First-principles data

With MACE-MPA-0 (machine-learned potential), we obtain for a neutral Se vacancy (site 2 of 2) in Nb2S3Se (P3m1) (36-atom cell, from the pure elements) (remark: doubtful: it includes the strain energy of another functional's geometry) a ΔE$_{f}$ of 2.12 eV.

With DFT (PBE), we obtain for a neutral O vacancy in Cu2O (Pn-3m) (24-atom cell, O-rich) (remark: doubtful: it includes the strain energy of another functional's geometry) a ΔE$_{f}$ of 1.06 eV.

With r2SCAN meta-GGA, we obtain for the point defect $\mathrm{Va_{Na}}$ (q = 0) in NaNCO (R3m) (52-site supercell, all Δμ = 0 relative to the elemental phases) a ΔE$_{f}$ of 5.15 eV.

With DFT (PBEsol), we obtain for a neutral Na vacancy in NaH (Fm-3m) (32-atom cell, H-rich) (remark: doubtful) a ΔE$_{f}$ of 2.63 eV.

With LAK, we obtain for a neutral Hg-on-Se antisite in Hg2SeS (P-4m2) (32-atom cell, from the pure elements) (remark: doubtful: it includes the strain energy of another functional's geometry) a ΔE$_{f}$ of 1.65 eV.

Calculations on the point defect $\mathrm{In_{Al}}$ (q = 0) in Li$_{2}$InAlS$_{4}$ (I$\bar{4}$) (32-site supercell, all Δμ = 0 relative to the elemental phases) with PW91 (remark: doubtful: it includes the strain energy of another functional's geometry) yield a ΔE$_{f}$ of 1.70 eV.

Calculations on the point defect $\mathrm{Va_{Li}}$ (q = 0) in LiGaSiO$_{4}$ (C2/m) (28-site supercell, all Δμ = 0 relative to the elemental phases) with DFT (PBEsol) yield a ΔE$_{f}$ of 5.20 eV.

Calculations on the point defect $\mathrm{Va_{W}}$ (q = 0) in WMoSe$_{2}$Te$_{2}$ (P3m1) (24-site supercell, all Δμ = 0 relative to the elemental phases) with LAK (remark: doubtful: it includes the strain energy of another functional's geometry) yield a ΔE$_{f}$ of 2.96 eV.